Calculated properties

Within DFT-HSE06, hexagonal Zn$_{3}$Rh$_{2}$Ba (P6/mmm, No. 191) is found to have a lowest optical phonon at the zone centre (negative if imaginary) of 62.74 cm⁻¹.

Within r²SCAN+D3(BJ), SrCaSc4O8 (F-43m) is found to have a formation energy of -3.68 eV per atom.

Within DFT-PBEsol, tetragonal Sc$_{2}$Ge (P4/nmm, No. 129) (keeping the Ti$_{2}$Ge lattice) is found to have a resistivity from phonons at 300 K (in the basal plane) of 37.91 μΩ cm, a resistivity from phonons at 300 K (along c) of 59.55 μΩ cm, an electron-phonon coupling constant λ of 0.371 and an electrons' mean free path at 300 K of 5.085 nm.

monoclinic PdLiCsO$_{2}$ (C2/m, No. 12) was studied in mBEEF, where its electron effective mass equals 0.63 electron masses.

triclinic GaClBr$_{2}$ (P1, No. 1) was studied in DFT (LDA) (remark: doubtful: it includes the strain energy of another functional's geometry), where its formation energy equals -1.19 eV per atom.

Within AM05, tetragonal AlGa$_{2}$Ir$_{3}$ (P4/mmm, No. 123) is found to have a calculated band gap of 0.00 eV.

tetragonal ZnBaSi$_{3}$ (I-4m2, No. 119) was studied in DFT-PBEsol, where its resistivity times mean free path, ρλ (in the basal plane) equals 11.69 10⁻¹⁶ Ω m², its resistivity times mean free path, ρλ (along c) equals 79.92 10⁻¹⁶ Ω m², its Poisson's ratio (Hill average) equals 0.259, its longitudinal speed of sound in a polycrystal equals 5.084 km/s, its transverse speed of sound in a polycrystal equals 2.900 km/s and its elastic Debye temperature equals 354.4 K.

Within rVV10, trigonal Sc$_{2}$O$_{2}$Se (P-3m1, No. 164) (-3% [0001] uniaxial strain, lateral dimensions fixed) (remark: without LO-TO splitting) is found to have a highest zone-center phonon of 505 cm⁻¹.